First-principles data

We ran SevenNet-l3i5 (machine-learned potential) on CsLiCdO₂(010) (P1̄) (22.5 Å thick layer) and found that its surface energy per unit area is 0.39 J m⁻².